Computed values

Crystal, Space group, System, Functional, Substitution energy [eV]
LaPt4Ga6, "P-6m2, hexagonal", "Pd_Pt defect (8-fold site), 1 out of 12", r2SCAN, 0.44